With SOGGA, we obtain for a sheet of Mo5S7SeTe2 (Cm) (2 layers) (remark: doubtful) a CBM depth below vacuum of 4.1 eV.
With r²SCAN, we obtain for a Mg-on-Sc substitution (8-fold site) in rhombohedral Sc3Pd4Ag (#166) (1 in 12) an average DOS within approximately ±0.4 eV of the Fermi level of 0.560 states/eV per atom.
With PBEsol+D3(BJ), we obtain for a Te-on-Mg substitution (12-fold site) in monoclinic MgB7 (#12) (1 in 8) (remark: doubtful: it includes the strain energy of another functional's geometry) an energy of substitution of 7.7 eV.
Calculations on monoclinic TaSn2PtSe8 (#6) with rVV10 yield an average DOS within approximately ±0.4 eV of the Fermi level of 0.292 states/eV per atom.
Calculations on rhombohedral ordered InTe0.5Se0.5 (#166) with GAM yield a mean atomic volume of 32 Å3/atom.
Calculations on an Ag-on-Mg substitution in cubic MgO2 (1 in 16) with LDA (remark: doubtful: it includes the strain energy of another functional's geometry) yield an energy of substitution of 6.3 eV.
With r2SCAN+rVV10, we obtain for an O-on-F substitution (site 6 of 6) in a sheet of CuV2F12 (8.33% O) (remark: doubtful) a VBM depth below vacuum of 8.9 eV.
Calculations on tetragonal YVSe4 (#88) with r²SCAN (remark: doubtful: the cell is unstable against strain in DFT) yield a G_VRH of 14.31 GPa, a Hill-averaged Young's modulus of 39.85 GPa, an elastic constant C11 of 96.60 GPa, an elastic constant C12 of 53.19 GPa, an elastic constant C13 of 46.68 GPa and an elastic constant C33 of 77.40 GPa.
With LDA, we obtain for monoclinic YGaI4 (#12) a bulk modulus B of 18 GPa.
With mTASK, we obtain for Ag2CdGeTe4 (I-4) a hole eff. mass (directional harmonic avg.) of 0.221 m_0.
With GGA-PBEsol, we obtain for trigonal Ti2NbRu6Al3 (#164) (remark: without LO-TO splitting) a top zone-centre optical mode of 326 cm^-1.
Calculations on orthorhombic Al5AsTe3Se (#44) with r²SCAN yield a theoretical energy gap of 0.0 eV.
With MACE-MPA-0 (machine-learned potential), we obtain for orthorhombic Ca2Zn2SO3 (#25) a mean atomic volume of 14 Å3/atom.
Calculations on orthorhombic Ca2AgIn (#51) with GGA-PBEsol (remark: without LO-TO splitting) yield a top zone-centre optical mode of 200 cm^-1.
With HSE12s, we obtain for the (11-20) surface of KPF6 (R-3) (14.6 Å film) a VBM depth below vacuum of 11.6 eV.
With BEEF-vdW, we obtain for a (11-20)-cut slab of SrAl (about 9 Å thick, with Ga for the outermost Al) an average DOS within approximately ±0.2 eV of the Fermi level of 1.013 states/eV per atom.
With SG4, we obtain for orthorhombic ordered Sn0.75Ge0.25Te0.625Se0.375 (#71) a mean atomic volume of 28 Å3/atom.
With HSE06, we obtain for the (100) orthorhombic K2NaI3 surface (#71) (7.2 Å film) a specific surface energy of 0.2 J/m2.
Calculations on a neutral Al vacancy in orthorhombic Ti3AlO (#63) (30-atom cell, from the pure elements) with GGA-PBEsol yield a defect formation energy of 2.9 eV.
With r²SCAN, we obtain for tetragonal Pd3Au12In (#123) a lattice constant a of 4.102 Å and a c-axis lattice parameter of 16.34 Å.
With optB88-vdW, we obtain for a neutral Ge interstitial in orthorhombic Sr3Cu2Ge3 (#63) (32-atom cell) an average DOS within approximately ±0.4 eV of the Fermi level of 0.494 states/eV per atom.
Calculations on Sb substituting for Sn in stannite Cu2MnSnSe4 (I-42m) (1 in 4) with AM05 yield an average DOS within approximately ±0.4 eV of the Fermi level of 0.210 states/eV per atom, a spin polarization P close to the Fermi level of 25.50 %, a net spin magnetisation per cell of 18.92 Bohr magnetons and a maximum local spin moment of 4.445 Bohr magnetons.
Calculations on tetragonal CaMg5La2 (#139) with GGA-PBEsol yield a lowest zone-centre optic mode frequency (negative when imaginary) of 48.29 cm^-1.
Calculations on the (010) monoclinic NaLiZnSe2 surface (#12) (8.1 Å film) with r²SCAN yield a CBM depth below vacuum of 2.7 eV.